DFT results

[PBEsol] Zn4Se3Te [No. 160]: volume = 23.7 Å3/atom
[PBEsol] Ga2MgSiN4 [No. 121], ε_biax = +1.5% in the (001) plane: E_strained − E_unstrained = 3.139 meV atom⁻¹, mean in-plane stress σ∥ (positive = tensile) = 3.070 GPa